DFT results

Si(100)-(2×1):F with F–Si–Si–F dimers, surface Si atom (bonded to F and 2 Si, and to Cl of the adsorbate; 1.5 Å below the adsorbate-free surface's top heavy atom; one of 2 alike) beside reacted Cl2 (split into 2 × Cl (on Si)), areal coverage of 0.85 per square nanometer
functional: PBEsol ΔSCF on r2SCAN+rVV10 geometries
remark: other products may be lower
Si 2p3/2 XPS peak position on a binding-energy scale zeroed at the adsorbate-free surface's vacuum level and calibrated with one measured line: 107.42 eV
Si 2p3/2 core-level shift with respect to the substrate line: 1.79 eV